formula  space group  case  theory  remark  result
MgCdZn$_2$Te$_2$Se$_2$  No. 5  -  r²SCAN+D3(BJ)  -  average ε$_∞$ 6.431; long-wavelength refractive index n$_∞$ averaged over polarisation directions 2.536
CsO  No. 64  +1.5% axial strain in the [010] direction  PBEsol  -  strain energy 0.539 meV atom⁻¹; uniaxial stress σ (positive in tension) 0.455 GPa
Y$_4$AsBi$_2$Sb  No. 65  -  LDA  -  theoretical energy gap 0.0 eV
TiMoN$_2$  No. 38  -  PBEsol  -  Debye temperature (elastic) 877.9 K
CaRh$_2$O$_6$  No. 162  -  r2SCAN  doubtful  compression modulus 110 GPa
MgZn$_5$O$_6$  No. 164  -  r2SCAN  -  theoretical direct band gap 1.978 eV
MnPt$_2$  No. 71  -  optB86b-vdW  not the ground state; doubtful: it includes the strain energy of another functional's geometry  ΔE$_f$ -0.2 eV/atom
zinc-blende SiGe  F-43m  +1.2% biaxial strain in the (111) plane  LC-ωPBE  -  cell volume per atom 21 Å³ per atom
BaIr$_2$Sb$_2$  No. 139  -  SCAN+rVV10  -  theoretical energy gap 0.0 eV
Ti$_6$Mo$_2$CuNi$_3$  No. 107  -  PBEsol  -  near-Fermi-level density of states (DOS, window half-width ≈ 0.4 eV) 1.084 states/eV per atom; highest zone-center phonon frequency of the computed cell 294.9 cm-1
CaZn$_2$S$_2$Te  No. 156  -  r2SCAN  -  D$_{calc}$ 3.818 g/cm³; mean nearest-neighbour distance 2.483 Å; a-axis length 4.185 Å; c 10.39 Å; average distance from the Ca site to its 4 nearest neighbors 2.671 Å
Sn$_2$GeSeS$_2$  No. 8  -  PBEsol  -  cell volume per atom 23 Å³ per atom
BaVO$_2$H  No. 123  -  HSE06  -  largest atomic spin magnetic moment 1.582 μB
Y2IrNi3  R-3m  -  PBEsol  -  frequency of the lowest Γ-point optical mode (negative values denote imaginary frequencies) 106.8 cm-1
ZrAgZn$_2$  No. 225  -  PET-OMat-S (machine-learned potential)  -  frequency of the lowest Γ-point optical mode (negative values denote imaginary frequencies) 117.6 cm-1
Ta$_2$NbAsP$_2$  No. 38  -  TM  -  cell volume per atom 16 Å³ per atom
BeZn$_3$STe$_3$  No. 160  -  MACE-MPA-0 (machine-learned potential)  without LO-TO splitting  highest Γ-point phonon frequency 468 cm-1
Ba2AlTaO6  Pmmm  on the lattice of Pb2AlTaO6  HSE06  -  theoretical direct band gap 2.507 eV
AlB3P2Sb2  Cmm2  -  r2SCAN  -  ΔE$_f$ 0.1 eV/atom
Sr$_4$Mg$_2$BiAsSb$_2$  No. 6  -  HSE12s  -  theoretical direct band gap 1.119 eV
GaAl$_2$BP$_4$  No. 156  -  TPSS  -  cell volume per atom 18 Å³ per atom
GaBP$_2$  No. 156  -  PET-OMAD-S+D3(BJ) (machine-learned potential)  -  compression modulus 114 GPa
K$_2$SnGeTe$_4$  No. 42  -  r2SCAN  doubtful  conduction-band effective mass 0.35 m_0
SrAg2PtGe  I4mm  -  HSE06  -  near-Fermi-level density of states (DOS, window half-width ≈ 0.2 eV) 0.391 states/eV per atom